Computed values

Crystal & Space group & Method & ε_elec from r2SCAN \\
\hline
Mg5TeSe3S & P2_1 & DFT (r2SCAN) & 4.35 \\
MgHfGe3O9 & P-1 & DFT (r2SCAN) & 3.98 \\
sulfur hexafluoride & P-3m1 & DFT (r2SCAN) & 1.87 \\
Li2TaNbO6 & R3 & DFT (r2SCAN) & 4.79 \\
KLiBaSrH6 & F-43m & DFT (r2SCAN) & 3.68 \\
arsenic pentoxide & C2/c & DFT (r2SCAN) & 3.61 \\
MgSc4Al6O16 & C2 & DFT (r2SCAN) & 3.44 \\
Tl2CdO2 & P-3m1 & DFT (r2SCAN) & 7.85 \\
kukharenkoite-(La) (Ba2La(CO3)3F) & - & DFT (r2SCAN) & 2.93 \\
Bi2Se2S & Pnma & DFT (r2SCAN) & 13.57 \\
CsAgHfSe2S & P2_1/m & DFT (r2SCAN) & 6.14 \\
CsAg2VSeS3 & Ama2 & DFT (r2SCAN) & 5.29 \\
CsScW2O8 & P-3m1 & DFT (r2SCAN) & 2.84 \\
TlBi7V8O32 & P2 & DFT (r2SCAN) & 5.82 \\
Ca2SF2 & P-3m1 & DFT (r2SCAN) & 3.17 \\
W3TeS5 & Cm & DFT (r2SCAN) & 11.19 \\